Computed values

When YCoH₃ [Pm-3m] is calculated with r2SCAN, the ΔEf is -0.44 eV atom⁻¹.